Calculated properties

With r²SCAN+U, we obtain for Li4Co2PO4F5 in Cmc2_1 a formation energy of -2.58 eV per atom.
With r²SCAN, we obtain for Fe3Sc2Si3 in Cmcm a formation energy of -0.45 eV per atom.
Calculations on WCu3As4 in P-3m1 (no spin) with r²SCAN+rVV10 yield a formation energy of 0.18 eV per atom.
With r²SCAN, we obtain for Ti2ZnY2S7 in C2/m a formation energy of -1.73 eV per atom.
With r²SCAN, we obtain for ZrGa2AgO6 in P2/c a formation energy of -2.15 eV per atom.
Calculations on Zn3Ag2O4 in P-42m with r²SCAN yield a formation energy of -1.11 eV per atom.
With r²SCAN, we obtain for NaCrTe2 in P63/mmc a formation energy of -0.74 eV per atom.
With r²SCAN, we obtain for ScMnMg3N4 in Cm a formation energy of -1.03 eV per atom.
With r²SCAN, we obtain for ScZnO in I4/mmm a formation energy of -1.97 eV per atom.
With r²SCAN, we obtain for Mo3V5Zr4 in P-6m2 a formation energy of -0.04 eV per atom.
Calculations on SnCa3O4 in P-1 with r²SCAN yield a formation energy of -2.71 eV per atom.
Calculations on hexagonal InFeO3 with r²SCANh yield a formation energy of -1.83 eV per atom.
Calculations on manganese monofluoride in R-3m with HSE06 yield a formation energy of -1.97 eV per atom.
Calculations on ZnCuBaGe2 in I-4m2 with r²SCAN+rVV10 yield a formation energy of -0.41 eV per atom.
With r²SCAN, we obtain for AlSi3C3N in P3m1 a formation energy of -0.60 eV per atom.
Calculations on Mn2ThSi2 in I4/mmm with r²SCAN yield a formation energy of -0.64 eV per atom.
Calculations on In3Ge2 in R-3m with r²SCAN yield a formation energy of 0.05 eV per atom.
Calculations on Zn2Lu2O5 in R-3m with r²SCAN yield a formation energy of -2.67 eV per atom.
With r²SCAN+U, we obtain for CoCuRbO2 in P2_1 a formation energy of -1.06 eV per atom.
Calculations on Ga5NiSr2Si in Ama2 with r²SCAN yield a formation energy of -0.49 eV per atom.
Calculations on YMnZr2N4 in R3m with r²SCAN yield a formation energy of -1.61 eV per atom.
Calculations on VCuF3 in R-3c with r²SCAN+U yield a formation energy of -2.18 eV per atom.
With r²SCAN+rVV10, we obtain for Fe2TaAs3 in Pnma a formation energy of -0.11 eV per atom.
With r²SCAN+U, we obtain for Nb2TiO4 in Amm2 a formation energy of -2.71 eV per atom.